Computed values

AlN (wurtzite), Li content 16.7% and V content 16.7% of cation sites (stress-free, one quasi-random Al32Li8V8N48 cell) was studied in HSE06 on r2SCAN+rVV10 geometries (remark: this method missed its lab check; a structure wasn't relaxed in its final electronic state; a structure has almost no gap, so the k-mesh may be too coarse), where its theoretical band gap (counting any defect levels) equals 0.7 eV.
Within r2SCAN, a free-standing wire, 1.73 nm across and running along [111], of cubic Nb (space group Im-3m, no. 229) (37 atoms per repeat, 300 K, current along the wire) (remark: not checked against measurements; magnetic here, unlike the bulk, perhaps spuriously; functionals differ widely on its moments; its moments gain little, and may vanish with more k-points; another spin state competes; the k-mesh may miscount a channel) is found to have a ballistic conductance of 25.0 G₀, a ballistic conductance per cross-sectional area of 0.823 ×10¹⁵ S/m², a ratio to the bulk's ballistic conductance per area of 0.445, a ratio to the bulk's conductivity (at the same constant relaxation time) of 0.242 and a share of the ballistic conductance in the better-conducting spin channel of 50 %.